GGA-PBEsol run on cubic perovskite silver niobate, with the lattice vectors of AgWO3 finished: mean distance to the closest neighbouring atom = 2.109 Å, mean distance between the niobium site and the 6 closest atoms = 1.948 Å
GGA-PBEsol run on cubic SnPtS [P2_13], [110]–[001] shear strain: +2.25% finished: mean distance to the closest neighbouring atom = 2.488 Å, minimum first-shell distance around S = 2.452 Å, maximum first-shell S–neighbour separation r_max = 2.551 Å
r²SCAN run on trigonal NbHf5N6 [P-3m1], (0001) in-plane biaxial strain of +1%, no out-of-plane cell relaxation finished: mean distance to the closest neighbouring atom = 2.251 Å, minimum first-shell distance around N = 2.212 Å, maximum first-shell N–neighbour separation r_max = 2.281 Å
GGA-PBEsol run on monoclinic ordered AlP0.875As0.125 [Cm], with the lattice vectors of Ga8P7As finished: mean distance to the closest neighbouring atom = 2.291 Å, mean distance between the aluminum site and the 4 closest atoms = 2.409 Å
r²SCAN run on CuRuRhNiAl4 [Pmm2], +2.25% shear strain between [100] and [010] finished: mean distance to the closest neighbouring atom = 2.518 Å, minimum first-shell distance around Cu = 2.526 Å, maximum first-shell Cu–neighbour separation r_max = 2.991 Å
GGA-PBEsol run on cubic AlAu3 [Pm-3m], with the lattice vectors of Au3Mg finished: mean distance to the closest neighbouring atom = 2.881 Å, mean distance between the aluminum site and the 12 closest atoms = 2.881 Å
GGA-PBE run on tetragonal CdLi2SiS4 [I-4], under uniaxial strain of -3% in the [001] direction, other dimensions fixed finished: mean distance to the closest neighbouring atom = 2.265 Å, minimum first-shell distance around S = 2.141 Å, maximum first-shell S–neighbour separation r_max = 2.532 Å
GGA-PBE run on tetragonal Nb2TiCN2 [I4mm], [001]–[100] shear strain: +2.25% finished: mean distance to the closest neighbouring atom = 2.153 Å, minimum first-shell distance around C = 2.074 Å, maximum first-shell C–neighbour separation r_max = 2.200 Å
GGA-PBE run on orthorhombic Zn2MgO3 [Cmc2_1], under uniaxial strain of +1.6% in the [010] direction, other dimensions fixed finished: mean distance to the closest neighbouring atom = 2.005 Å, minimum first-shell distance around Mg = 1.997 Å, maximum first-shell Mg–neighbour separation r_max = 2.005 Å
GGA-PBE run on trigonal LaLuO3 (lanthanum lutetium oxide) [P3m1] (remark: doubtful) finished: mean distance to the closest neighbouring atom = 2.263 Å
GGA-PBE run on tetragonal Ni2CoFe3 [P4/mmm], (001) in-plane biaxial strain of +2%, no out-of-plane cell relaxation finished: mean distance to the closest neighbouring atom = 2.543 Å, minimum first-shell distance around Ni = 2.547 Å, maximum first-shell Ni–neighbour separation r_max = 2.568 Å
r²SCAN run on TaTi3Si2Ge2 [Pmmm], +4.5% uniaxial strain along [010], other dimensions held finished: mean distance to the closest neighbouring atom = 2.603 Å, minimum first-shell distance around Ta = 2.637 Å, maximum first-shell Ta–neighbour separation r_max = 3.030 Å
GGA-PBEsol run on wurtzite indium arsenide [P6_3mc], (0001) in-plane biaxial strain of +2%, no out-of-plane cell relaxation finished: mean distance to the closest neighbouring atom = 2.665 Å, minimum first-shell distance around As = 2.665 Å, maximum first-shell As–neighbour separation r_max = 2.673 Å
GGA-PBE run on Li2TaNbO6 [R-3], +3% biaxial strain in the (0001) plane, other dimensions held finished: mean distance to the closest neighbouring atom = 2.039 Å, minimum first-shell distance around Ta = 2.016 Å, maximum first-shell Ta–neighbour separation r_max = 2.016 Å
GGA-PBEsol run on Ga3SbTe6, atomically thin sheet finished: mean distance to the closest neighbouring atom = 2.658 Å, thickness between the outermost atoms = 7.992 Å, a = 4.132 Å, unit-cell parameter b = 6.859 Å, mean distance between the gallium site and the 6 closest atoms = 2.957 Å
GGA-PBEsol run on Bi5SbSeTe8, sheet, +1.5% uniaxial strain along a shortest lattice vector, other dimensions held finished: mean distance to the closest neighbouring atom = 3.044 Å, thickness between the outermost atoms = 7.418 Å, minimum first-shell distance around Sb = 2.949 Å, maximum first-shell Sb–neighbour separation r_max = 3.157 Å